DFT results

Cs2Li2TiTe4 in C222
functional: HSE06
computed band gap: 1.98 eV

Y10Ge3Bi3 in P-62m
functional: r2SCAN
electrons per atom (filled shells, Bi 6s): 1.5
band centre from the Fermi level (filled shells, Bi 6s): -11.73 eV
electrons per atom (filled shells, Bi 6p): 3.7
band centre from the Fermi level (filled shells, Bi 6p): -3.30 eV

Mn₂FeSnO₆ in P1, no. 1
functional: r2SCAN+U shifted to the HSE06 gap
refractive index at 589 nm (at 47° from b): 2.38
refractive index at 589 nm (at 28° from c): 2.62
refractive index at 589 nm (at 17° from a): 2.66

IrAu₂Sn₆ in Immm, no. 71
functional: r2SCAN
plasma frequency: 5.43 eV
rms Fermi velocity: 7.99 ×10⁵ m/s
resistivity times mean free path: 14.1 ×10⁻¹⁶ Ω m²
lowest plasma frequency: 5.20 eV
highest plasma frequency: 5.54 eV
resistivity times mean free path along best axis: 13.4 ×10⁻¹⁶ Ω m²

Cs₂BaCdI₆ in Fm-3m, no. 225
functional: r2SCAN+rVV10
energy of formation: -1.49 eV/atom

LaPd₃Zn₂ in P6/mmm, no. 191
functional: r2SCAN
interband ε2 (3 eV): 8.9
interband ε2 (5 eV): 6.6

BaNiO3-type BaZrSe₃
functional: r2SCAN+rVV10
sunlight absorbed by an opaque piece: 71 %
daylight through a 10 nm film: 52 %
width of hyperbolic range: 0.00 eV
mean interband ε2 from 800 to 2500 nm: 6.0

Lu₄Zr₃O₁₂ in P1, no. 1
functional: r2SCAN
mean electron mass: 4.40 m_e

Rb₂SnO₂S in Cmcm, no. 63
functional: r2SCAN
electrons per atom (filled shells, Rb 4p): 6.0
band centre from the valence band top (filled shells, Rb 4p): -10.04 eV
electrons per atom (filled shells, Sn 5s): 0.8
band centre from the valence band top (filled shells, Sn 5s): -6.10 eV
electrons per atom (filled shells, Sn 5p): 1.2
band centre from the valence band top (filled shells, Sn 5p): -3.89 eV

Cs₄RbF₆ in R-3c, no. 167
functional: r2SCAN
other spins edge below the valence band top: 0.29 eV
other spins edge above the conduction band bottom: 6.67 eV

Li₄RhSbO₆ in C2, no. 5
functional: r2SCAN
volume: 9.3 Å³/atom

InZrTe₂ in P-3m1, no. 164
functional: r2SCAN+rVV10
energy of formation: -0.74 eV/atom